First-principles data

| Compound | Space group | System | Theory | Remark | Result |
|---|---|---|---|---|---|
| HfO2 (hafnium(IV) oxide) | Pca2_1, No. 29 | F–Sc complex (F_{O}–Sc_{Hf}), charge +1, spin 1/2, on the O site with 3 Hf at a mean 2.10 Å, about C1 symmetry, nucleus: O with 3 Hf at 2.06 to 2.14 Å, 2.67 Å from the atom with the most spin | DD-PBE0 on HSE06 geometries | a lower, rearranged state exists; the electron may be partly the host's own | isotropic part of the ¹⁷O hyperfine tensor -5.32 MHz; ¹⁷O anisotropic hfi parameter (A∥ − a)/2 -7.55 MHz; nuclear quadrupole coupling constant of ¹⁷O 0.99 MHz; ∫(ρ↑ − ρ↓) dV over the atom's Voronoi cell 0.042 electrons |
| periclase (magnesium monoxide) | - | B–N complex (B_{Mg}–N_{O}), charge +1, spin 1/2, about Cs symmetry, nucleus: O with 5 Mg at 1.99 to 2.06 Å, 2.9 Å from the atom with the most spin, mean of 2 alike | r2SCAN on HSE06 geometries | this charge is never the stable one; in a test radical the isotropic part was over 25% off the all-electron value | isotropic part of the ¹⁷O hyperfine tensor -4.69 MHz; ¹⁷O anisotropic hfi parameter (A∥ − a)/2 -5.59 MHz |
| tetragonal SrTiO3 | I4/mcm | Ag on Ti's site, charge -1, spin 1, about C1 symmetry, nucleus: O with 1 Ti at 1.88 Å, 1 Ag at 2.08 Å and 4 Sr at 2.59 to 2.92 Å, 2.08 Å from the atom with the most spin, mean of 3 alike | HSE06 hybrid DFT | some of the distortion may be the host's own | isotropic part of the ¹⁷O hyperfine tensor -39.9 MHz; ¹⁷O anisotropic hfi parameter (A∥ − a)/2 -14.7 MHz; nuclear quadrupole coupling constant of ¹⁷O -4.77 MHz; electric field gradient asymmetry parameter 0.05; ∫(ρ↑ − ρ↓) dV over the atom's Voronoi cell 0.171 electrons; l = 0 projected spin population in the atom's PAW sphere 0.011 electrons |
| monoclinic zirconium(IV) oxide | P2_1/c, No. 14 | F–Ga complex (F_{O}–Ga_{Zr}), charge +1, spin 1/2, on the O site with 3 Zr at a mean 2.09 Å, about C1 symmetry, nucleus: O with 1 Ga at 1.90 Å and 2 Zr at 2.10 to 2.15 Å, 2.67 Å from the atom with the most spin | DD-PBE0 on HSE06 geometries | a lower, rearranged state exists | isotropic part of the ¹⁷O hyperfine tensor -5.20 MHz; ¹⁷O anisotropic hfi parameter (A∥ − a)/2 -6.75 MHz; nuclear quadrupole coupling constant of ¹⁷O -3.32 MHz; ∫(ρ↑ − ρ↓) dV over the atom's Voronoi cell 0.036 electrons |
| HfZrO4 | Pc | Y on Zr's site next to a vacancy of O, polar orthorhombic phase, Hf and Zr in alternate (001) planes, charge 0, spin 1/2, on the O site with 1 Hf and 2 Zr at a mean 2.11 Å, about C1 symmetry, nucleus: O with 2 Hf at 2.04 to 2.13 Å and 1 Zr at 2.17 Å, 2.13 Å from the atom with the most spin | PBEsol on HSE06 geometries | - | isotropic part of the ¹⁷O hyperfine tensor -7.30 MHz; ¹⁷O anisotropic hfi parameter (A∥ − a)/2 -1.65 MHz; nuclear quadrupole coupling constant of ¹⁷O 2.01 MHz; ∫(ρ↑ − ρ↓) dV over the atom's Voronoi cell 0.034 electrons |
| anatase titanium(IV) oxide | I4_1/amd, No. 141 | Al–H complex (Al_{Ti}–H_{i}), charge +1, spin 1/2, about Cs symmetry, nucleus: O with 1 Al at 1.92 Å and 2 Ti at 2.08 to 2.35 Å, with the most spin | HSE06 hybrid DFT | a lower, rearranged state exists | isotropic part of the ¹⁷O hyperfine tensor -52.2 MHz; ¹⁷O anisotropic hfi parameter (A∥ − a)/2 -130 MHz; nuclear quadrupole coupling constant of ¹⁷O -14.2 MHz; electric field gradient asymmetry parameter 0.25; ∫(ρ↑ − ρ↓) dV over the atom's Voronoi cell 0.882 electrons; l = 0 projected spin population in the atom's PAW sphere 0.013 electrons |
| α-aluminum(III) oxide | - | C–Ge complex (C_{O}–Ge_{Al}), charge +1, spin 1, about C1 symmetry, nucleus: O with 4 Al at 1.86 to 2.04 Å, 2.57 Å from the atom with the most spin | r2SCAN on HSE06 geometries | in a test radical the isotropic part was over 25% off the all-electron value | isotropic part of the ¹⁷O hyperfine tensor -19.0 MHz; ¹⁷O anisotropic hfi parameter (A∥ − a)/2 -6.59 MHz |
| beta-Ga2O3 | C2/m | Al on Ga's site next to Zn on Ga's site, charge +1, spin 1, on the Ga site with 4 O at a mean 1.84 Å and the Ga site with 6 O at a mean 2.00 Å, about C1 symmetry, nucleus: O with 3 Ga at 1.86 to 2.01 Å, 2.41 Å from the atom with the most spin | DD-PBE0 on HSE06 geometries | - | isotropic part of the ¹⁷O hyperfine tensor -23.8 MHz; ¹⁷O anisotropic hfi parameter (A∥ − a)/2 -17.6 MHz; nuclear quadrupole coupling constant of ¹⁷O 1.79 MHz; ∫(ρ↑ − ρ↓) dV over the atom's Voronoi cell 0.204 electrons |
| alpha-quartz silicon(IV) oxide | - | Mg–Na complex (Mg_{Si}–Na_{i}), charge 0, spin 1/2, about C1 symmetry, nucleus: O with 1 Si at 1.61 Å, 1 Mg at 1.92 Å and 1 Na at 2.43 Å, 2.34 Å from the atom with the most spin | r2SCAN on HSE06 geometries | in a test radical the isotropic part was over 25% off the all-electron value | isotropic part of the ¹⁷O hyperfine tensor -67.4 MHz; ¹⁷O anisotropic hfi parameter (A∥ − a)/2 -67.6 MHz |
| cubic yttrium sesquioxide | - | Ca–F complex (Ca_{Y}–F_{O}), charge +1, spin 1/2, on the Y site with 6 O at a mean 2.28 Å, about C1 symmetry, nucleus: O with 3 Y at 2.31 to 2.55 Å and 1 Ca at 2.48 Å, with the most spin | HSE06 hybrid DFT | - | isotropic part of the ¹⁷O hyperfine tensor -36.3 MHz; ¹⁷O anisotropic hfi parameter (A∥ − a)/2 -116 MHz; nuclear quadrupole coupling constant of ¹⁷O -14.9 MHz; electric field gradient asymmetry parameter 0.05; ∫(ρ↑ − ρ↓) dV over the atom's Voronoi cell 0.796 electrons; l = 0 projected spin population in the atom's PAW sphere 0.010 electrons |
| ZrSiO4 | I41/amd | La on Zr's site next to interstitial H, charge +1, spin 1/2, about C1 symmetry, nucleus: O with 1 Si at 1.60 Å, 1 Zr at 2.19 Å and 1 La at 2.40 Å, 2.6 Å from the atom with the most spin | r2SCAN on HSE06 geometries | this charge is never the stable one; in a test radical the isotropic part was over 25% off the all-electron value | isotropic part of the ¹⁷O hyperfine tensor -4.94 MHz; ¹⁷O anisotropic hfi parameter (A∥ − a)/2 -8.89 MHz |
| bixbyite diindium trioxide | - | N–vacancy complex (N_{O}–V_{In}), charge +1, spin 1/2, on the In site with 6 O at a mean 2.19 Å, about C1 symmetry, nucleus: O with 1 N at 1.36 Å and 2 In at 2.30 to 2.33 Å, 1.36 Å from the atom with the most spin, mean of 2 alike | HSE06 hybrid DFT | this charge is never the stable one | isotropic part of the ¹⁷O hyperfine tensor -13.9 MHz; ¹⁷O anisotropic hfi parameter (A∥ − a)/2 -21.6 MHz; nuclear quadrupole coupling constant of ¹⁷O -11.1 MHz; electric field gradient asymmetry parameter 0.43; ∫(ρ↑ − ρ↓) dV over the atom's Voronoi cell 0.117 electrons; l = 0 projected spin population in the atom's PAW sphere 0.002 electrons |
| HfSiO4 (hafnium(IV) silicate) | I4_1/amd, No. 141 | F–P complex (F_{O}–P_{Si}), charge -1, spin 1/2, about C1 symmetry, nucleus: O with 1 P at 1.70 Å and 2 Hf at 2.11 to 2.16 Å, 1.7 Å from the atom with the most spin | DD-PBE0 on HSE06 geometries | this charge is never the stable one | isotropic part of the ¹⁷O hyperfine tensor -75.6 MHz; ¹⁷O anisotropic hfi parameter (A∥ − a)/2 -19.1 MHz; nuclear quadrupole coupling constant of ¹⁷O -3.12 MHz; ∫(ρ↑ − ρ↓) dV over the atom's Voronoi cell 0.123 electrons |
| alpha-quartz germanium(IV) oxide | - | N–N complex (N_{O}–N_{O}), charge +1, spin 1/2, about C1 symmetry, nucleus: O with 2 Ge at 1.73 to 1.74 Å, 3.84 Å from the atom with the most spin | HSE06 hybrid DFT | - | isotropic part of the ¹⁷O hyperfine tensor -2.35 MHz; ¹⁷O anisotropic hfi parameter (A∥ − a)/2 -2.87 MHz; nuclear quadrupole coupling constant of ¹⁷O -7.79 MHz; electric field gradient asymmetry parameter 0.63; ∫(ρ↑ − ρ↓) dV over the atom's Voronoi cell 0.015 electrons; p-projected spin magnetization within the atom's PAW sphere 0.013 electrons |
| A-lanthanum sesquioxide | - | La-site Cr (Cr_{La}), charge 0, spin 3/2, about Cs symmetry, nucleus: O with 1 Cr at 1.86 Å and 3 La at 2.37 to 2.39 Å, 1.86 Å from the atom with the most spin | PBEsol on HSE06 geometries | - | isotropic part of the ¹⁷O hyperfine tensor 1.32 MHz; ¹⁷O anisotropic hfi parameter (A∥ − a)/2 3.71 MHz; nuclear quadrupole coupling constant of ¹⁷O -3.52 MHz; ∫(ρ↑ − ρ↓) dV over the atom's Voronoi cell 0.054 electrons |
| w-aluminium nitride | - | Mg–O complex (Mg_{Al}–O_{N}), charge +1, spin 1/2, about Cs symmetry, nucleus: O with 3 Al at 1.89 to 1.93 Å and 1 Mg at 2.02 Å, part of the defect, 3.36 Å from the atom with the most spin | DD-PBE0 on HSE06 geometries | - | isotropic part of the ¹⁷O hyperfine tensor 1.12 MHz; ¹⁷O anisotropic hfi parameter (A∥ − a)/2 -0.59 MHz; nuclear quadrupole coupling constant of ¹⁷O 1.79 MHz; ∫(ρ↑ − ρ↓) dV over the atom's Voronoi cell 0.002 electrons |
| Si2N2O (disilicon dinitride oxide) | Cmc2_1, No. 36 | Al–P complex (Al_{Si}–P_{Si}), charge -1, spin 1/2, about C1 symmetry, nucleus: O with 2 Si at 1.61 to 1.62 Å, 3.88 Å from the atom with the most spin | HSE06 hybrid DFT | this charge is never the stable one | isotropic part of the ¹⁷O hyperfine tensor -8.07 MHz; ¹⁷O anisotropic hfi parameter (A∥ − a)/2 -0.72 MHz; nuclear quadrupole coupling constant of ¹⁷O -5.24 MHz; electric field gradient asymmetry parameter 0.14; ∫(ρ↑ − ρ↓) dV over the atom's Voronoi cell 0.007 electrons; l = 0 projected spin population in the atom's PAW sphere 0.001 electrons |